Simulation summary

1. YTiIr2Al (I-4m2), 193Ir Mössbauer spectrum: r2SCAN iridium quadrupole splitting Δ -5.00 mm/s, zz component of the Ir electric-field-gradient tensor in its principal axis system -30.5 ×10²¹ V/m², EFG asymmetry parameter η at the Ir site 0.63